{"formula": "intermediate in the aqueous cleavage of the In-O bond of In(OH)2(H2O)-OZn(OH)(H2O)2 (a cluster model of an oxide of In, Ga, Zn or Sn, such as IGZO or ITO) by HCl", "case": "3 further explicit waters, etchant at 1 mol/L, its parts already together, a path on which the metal first binds the new group; at this point: with the bond whole and a new group other than water on the metal", "xc": "ωB97M-V/SMD//B3LYP-D4", "In(central)–O(leaving) Wiberg index": 0.35, "IAO atomic charge at the In centre [e]": 1.43, "q_IAO(leaving O) [e]": -0.99, "Wiberg bond order of the new In–Cl bond": 0.63}
{"formula": "TS2 for cleavage of the In–O bond of the In2O3 model cluster In(OH)2(H2O)-OIn(OH)2(H2O) by H2SO4 in water", "case": "3 further explicit waters, etchant at 1 mol/L, its parts already together, a path on which the metal first binds the new group; at this point: In-O breaks", "xc": "ωB97M-V/SMD//B3LYP-D4", "In(central)–O(leaving) Wiberg index": 0.13, "IAO atomic charge at the In centre [e]": 1.58, "q_IAO(leaving O) [e]": -0.90}